A surface Ru atom (bonded to H and 9 Ru; level with the adsorbate-free surface's top heavy atom; one of 2 alike) beside reacted HCOOH (split into CHO2 (on Ru) and H (on Ru)) on adsorbate-free Ru (0001) facet (θ = 0.99 nm⁻²) was studied in r²SCAN on r²SCAN+rVV10 geometries (remark: other products may be lower), where its ground-state Bader charge of Ru equals 0.03 e and its q_Bader(Ru) with the core hole (hole charge included) equals -0.25 e.

Within r²SCAN on r²SCAN+rVV10 geometries, a surface Ru atom (bonded to 6 Al and 4 Ru, and to Cl of the adsorbate; 0.1 Å above the adsorbate-free surface's top heavy atom) beside intact adsorbed SiH3Cl on bare RuAl(110) (coverage 1.00 per nm²) (remark: at best metastable, as a reacted form is lower) is found to have a ground-state Bader charge of Ru of -1.61 e and a q_Bader(Ru) with the core hole (hole charge included) of -1.45 e.